First-principles data

La3SbO7 in Cmcm, neutral oxygen interstitial, 44-atom supercell by HSE06 -> greatest distance moved by any host atom 0.745 Å
PdZn8 in I4/mmm, neutral hydrogen interstitial, 27-atom supercell by r2SCAN -> greatest distance moved by any host atom 0.122 Å
ScNiNO in Pmmm, neutral hydrogen interstitial, 32-atom supercell by PBEsol -> greatest distance moved by any host atom 0.254 Å
Y3AsS2 in Immm, neutral sulfur interstitial, 30-atom supercell by r2SCAN -> greatest distance moved by any host atom 0.404 Å
Rh3Ge2 in P-3m1, neutral hydrogen interstitial, 30-atom supercell by r2SCAN -> greatest distance moved by any host atom 0.092 Å
V2IrC in P63/mmc, neutral oxygen interstitial, 32-atom supercell by r2SCAN -> greatest distance moved by any host atom 0.229 Å
HfPtSi2 in Pmn21, neutral hafnium on the platinum site, 32-atom supercell by r2SCAN (remark: doubtful: a reported test of magnetic order or of stability may not show what is said of it) -> greatest distance moved by any host atom 1.129 Å
Ni2AgAl3 in P3m1, neutral aluminum monovacancy (site 2 of 3), 24-atom supercell by r2SCAN -> greatest distance moved by any host atom 0.149 Å